DFT results

Pd$_{2}$CoSe$_{4}$ [No. 12] by SCAN (remark: doubtful: it includes the strain energy of another functional's geometry) -> Pd$_{3}$Se$_{4}$–Co$_{3}$Se$_{4}$ mixing energy (C2/m endmembers as reference) 53.12 meV/atom